Calculated properties

MgO in Fm-3m, N migration by the interstitial mechanism, rock-salt, charge +1, unpaired electrons: 2 by HSE => migration barrier for 3D diffusion 2.65 eV
tetragonal TiSrO3, P_{i} migration, charge state +5 by r²SCAN => migration barrier for 3D diffusion 2.43 eV
polar orthorhombic HfO2, S_{i} migration, charge state +2 by r²SCAN => barrier to migration in the [0 0 1] direction 1.12 eV, upper bound to the energy barrier for 2D migration in the (0 1 0) plane 1.69 eV, upper bound on the 3D migration barrier 1.70 eV
ZnTe, interstitial vanadium diffusion, charge state 0, unpaired electrons: 3 by RPA+ on HSE06's orbitals (remark: The search reached its limit of time before it had tried every likely hop, so a lower path is likelier than usual; In r2SCAN, at the highest saddle, a mostly filled level lies 0.31 eV above the host's conduction edge, so with that method's gap the defect may not hold this charge there; If the spin changes on the way, to 5 unpaired electrons, the barrier in r2SCAN could be as low as 0.73 eV; If the spin changes on the way, to 5 unpaired electrons, the barrier in HSE06 could be as low as 0.82 eV; this method missed its lab check) => activation energy for 3D migration 1.00 eV
Si3N4, Ga migration by the interstitial mechanism, β-phase, charge +1 by RPA+ on r2SCAN's orbitals (remark: In this method r2SCAN's two structures are level within 0.03 eV, so they probably aren't its own minimum and saddle, and its own barrier may be higher; this method missed its lab check) => ΔEm ([0 0 1] direction) 0.03 eV
anatase TiO2, Ag_{i} migration, charge state +1 by RPA+ on r2SCAN's orbitals (remark: this method missed its lab check) => activation energy for 3D migration 0.88 eV
rutile SnO2, diffusion of Sn-site Al via Sn vacancies, charge state -5 by r²SCAN (remark: The guest and the vacancy have formal charges of one sign, so they may repel, and be kept together only by the definition) => migration barrier for 3D diffusion 2.06 eV, energy of the highest saddle point for an impurity jump 2.06 eV
Nb, C_{i} migration by r²SCAN => migration barrier for 3D diffusion 1.39 eV